In2PAs (P-4m2) / DFT (PBEsol) / lowest optical phonon at the zone centre (negative if imaginary): 55.64 cm⁻¹